CaAuBi (space group P63mc), r2SCAN structure by GGA-PBEsol (remark: without dispersion, so weakly bound layers or chains may lie too far apart) => ballistic conductance per area (across the (0001) plane) 0.0547 ×10¹⁵ S/m², ballistic conductance per area (across the (10-10) plane) 0.0758 ×10¹⁵ S/m², ballistic conductance per area (across the (11-20) plane) 0.0757 ×10¹⁵ S/m², ballistic conductance per area (across the (10-11) plane) 0.0718 ×10¹⁵ S/m²
heavily doped SiGe (F-43m) with 3.12% substitution of Ge by Ga ([Ga] = 7.3×10²⁰ cm⁻³), neutral dopants arranged periodically in an ordered alloy, fixed undoped r2SCAN cell, without spin-orbit interaction by TASK on r2SCAN geometries (remark: not checked against measurements) => dopant scattering potential for holes (rms matrix element times cell volume, between states 0.57 Å⁻¹ apart and 0.34 eV from the band edge) 64 eV Å³
gaseous HfCl3(NEtMe), name: trichloro(ethylmethylamido)hafnium by ωB97M-V//ωB97X-D3(BJ) => change in the cation's energy on relaxing from the neutral's geometry -0.57 eV
aqueous reaction in which H₃PO₄ breaks the Sn-O bond of the Sn(CH₃)(OH)₂-OSn(OH)₂CH₃ cluster (a model for a tin-oxo metal oxide resist), 3 additional explicit water molecules, 1 M etchant, pathway in which the metal first binds the incoming group by LC-ωPBE-D3(BJ)/SMD//B3LYP-D4 (remark: this method missed its lab check; the metal has fewer neighbors than in many solids, so may react far more easily than its film; the metal may hold too few waters; ωB97M-V's barriers on metals are below measured ones; forms with a further bridge, which can be much lower, were left out) => Gibbs energy barrier at 25 °C (largest rise from the reactants or any minimum reached first, even off the path) 26.0 kJ/mol, log10 of the Eyring rate per bond in s⁻¹ (25 °C, 1 mol/L of etchant) 8.2